DFT results

transition-state theory on HSE06-D3(BJ)//r²SCAN+rVV10 run on hydroxylated m-HfO2(-111) (2.3 terminal OH/nm², 2.3 bridging OH/nm²), reaction [C6H6N]* + HfCl4 → Cl* + [C6H6N]HfCl3 at a full inhibitor layer of aniline (bound by aniline + OH* → C6H6N* + H2O; 4.6 per nm²), 1.31 nm² periodic slab, gas held at 10 Pa (remark: not checked against measurements; a higher saddle may lie on the way; an unconfirmed saddle; with estimated vibrations) finished: log10 of the net rate per site in s⁻¹, ignoring competing reactions (150 °C) = -28.5, log10 of the net rate per site in s⁻¹, ignoring competing reactions (250 °C) = -23.3, log10 of the net rate per site in s⁻¹, ignoring competing reactions (350 °C) = -19.8
transition-state theory on optB88-vdW//r²SCAN+rVV10 run on amorphous SiO2 functionalized with 4.1 Si-CH3 groups per square nanometer, bis(cyclopentadienyl)ruthenium adsorbed, 1.45 nm² periodic slab, gas held at 10 Pa (remark: not checked against measurements; one patch of a glass that a learned potential made; the slab may have a lower form) finished: log10 of the equilibrium fractional coverage by the intact molecule, ignoring reactions (250 °C) = -6.6
transition-state theory on r²SCAN+rVV10 run on bare (110) face of tungsten, reaction Ru(tmm)(CO)3 → C7H5O3Ru* + H* (by C-H scission; Ru(tmm)(CO)3 = tricarbonyl(trimethylenemethane)ruthenium) at a full inhibitor layer of butanethiol (bound by BuSH → C4H9S* + ½ H2; 6.1 per nm²), less one molecule per cell,, 1.48 nm² periodic slab, gas held at 10 Pa (remark: not checked against measurements; assumes that the H is carried off; the reference layer relaxed to a lower form; with estimated vibrations) finished: log10 of the net rate per site in s⁻¹, ignoring competing reactions (150 °C) = -14.3, log10 of the net rate per site in s⁻¹, ignoring competing reactions (250 °C) = -12.2, log10 of the net rate per site in s⁻¹, ignoring competing reactions (350 °C) = -10.7
rev-vdW-DF2//r²SCAN+rVV10 run on bare TiN(100), reaction [C4H3S]* + Mo(CO)6 → [C4H3S]Mo(CO)5* + CO at a full inhibitor layer of thiophene (bound by thiophene → C4H3S* + ½ H2; 3.9 per nm²), less one molecule per cell,, 1.78 nm² cell (remark: not checked against measurements) finished: reaction energy (from the separated reactants to the separated products) = 0.69 eV
transition-state theory on optB88-vdW//r²SCAN+rVV10 run on bare Cu(111), reaction [CHO2]* + Ru(tmm)(CO)3 → [CHO2]Ru(tmm)(CO)2* + CO (Ru(tmm)(CO)3 = tricarbonyl(trimethylenemethane)ruthenium) at a full inhibitor layer of HCOOH (bound by HCOOH → CHO2* + ½ H2; 6.7 per nm²), 1.48 nm² cell, gas at 10 Pa (remark: not checked against measurements; an unconfirmed saddle; with estimated vibrations) finished: Arrhenius activation energy of the reaction from the adsorbed state (250 °C) = 1.61 eV, log10 of the rate constant of the reaction from the adsorbed state in s⁻¹ (250 °C) = -2.9, log10 of the reverse rate constant in s⁻¹ (250 °C) = 6.7, log10 of the reaction probability per collision (250 °C) = -15.6
r²SCAN+rVV10 run on amorphous Si3N4 with 4.3 NH2 and 4.3 NH per nm², carrying the product of Mo(MeCp)(CO)2(NO) → Mo(MeCp)(CO)(NO)* + CO, H2 adsorbed, lateral cell area: 1.16 nm² (remark: not checked against measurements; one patch of a glass that a learned potential made; the reference surface relaxed to a lower form; the slab has a lower form) finished: molecular adsorption energy (negative if bound) = -0.09 eV
transition-state theory on ωB97M-V//r²SCAN+rVV10 run on amorphous Al2O3 surface bearing 7.2 OH groups per nm², reaction O-H* + HfCl4 → O-HfCl3* + HCl at a full inhibitor layer of bis(dimethylamino)dimethylsilane (bound by SiMe2(NMe2)2 + H* → SiC4H12N* + C2H7N; 1.8 per nm²), 1.11 nm² periodic slab, gas held at 10 Pa (remark: not checked against measurements; a lower path may exist; from a constrained structure, not a true saddle; one patch of a glass that a learned potential made; the slab has a lower form; the top may be a constrained point on the way into the layer; with estimated vibrations) finished: log10 of the rate constant of the reaction from the adsorbed state in s⁻¹ (250 °C) = -1.3
transition-state theory on r²SCAN+rVV10 run on bare (0001) face of ruthenium, reaction HfCp2Me2 → C12H15Hf* + H* (by C-H scission; HfCp2Me2 = bis(cyclopentadienyl)dimethylhafnium) at a full inhibitor layer of acetic acid (bound by AcOH → C2H3O2* + ½ H2; 7.6 per nm²), less one molecule per cell,, 1.57 nm² periodic slab, gas held at 10 Pa (remark: not checked against measurements; a higher saddle may lie on the way; a product has no bond to the surface, and might desorb; from a constrained structure, not a true saddle; includes a rearrangement of the surface; other bonds change too; the inhibitors move aside, over an unknown barrier; with estimated vibrations) finished: log10 of the net rate per site in s⁻¹, ignoring competing reactions (150 °C) = -27.0, log10 of the net rate per site in s⁻¹, ignoring competing reactions (250 °C) = -22.5, log10 of the net rate per site in s⁻¹, ignoring competing reactions (350 °C) = -19.4
optB88-vdW//r²SCAN+rVV10 run on Mo(110), with half a layer of O in threefold hollows (2×1), MoO2Cl2 adsorbed on a full inhibitor layer of aniline (bound by aniline → C6H6N* + ½ H2; 3.9 per nm²), less one molecule per cell,, 1.82 nm² cell (remark: not checked against measurements) finished: molecular adsorption energy (negative if bound) = -1.84 eV